First-principles data

1. Lu2YS4 in C2/m: GGA-PBEsol net magnetic moment μ 0.00 μB/atom
2. LiGeSbTe₃ in Cc: r2SCAN+rVV10 net magnetic moment μ 0.00 μB/atom
3. Cd(SeCN)₂ in C2/m: r²SCAN net magnetic moment μ 0.00 μB/atom
4. K₄MgZnO₄ in Pban: r²SCAN net magnetic moment μ 0.00 μB/atom
5. BaGe₂Cl₆ in P3̄: r2SCAN+rVV10 net magnetic moment μ 0.00 μB/atom
6. LiScO₂ in Fd3̄m: r²SCAN net magnetic moment μ 0.00 μB/atom
7. ThRhSi in P6̄m2: r²SCAN net magnetic moment μ 0.00 μB/atom
8. K₂BeSnSb₂ in R3m: r²SCAN net magnetic moment μ 0.00 μB/atom
9. TiO(SeO3) in P21/c: r2SCAN+rVV10 net magnetic moment μ 0.00 μB/atom
10. half-Heusler DyPdSb: r²SCAN (remark: 4f moments left out) net magnetic moment μ 0.00 μB/atom
11. Cs₃Pb₂F₇ in Pnma: r²SCAN net magnetic moment μ 0.00 μB/atom
12. Li₅Cu₂Ge₂ in P3̄m1: r2SCAN+rVV10 net magnetic moment μ 0.00 μB/atom
13. CsScI3 in P63/mmc: vdW-DF-cx net magnetic moment μ 0.00 μB/atom
14. Pt₂ZnGa in P4/mmm: r²SCAN net magnetic moment μ 0.00 μB/atom
15. Na₃LuF₆ in P2₁/m: r²SCAN net magnetic moment μ 0.00 μB/atom
16. CaZnAs4 in F222: r²SCAN net magnetic moment μ 0.00 μB/atom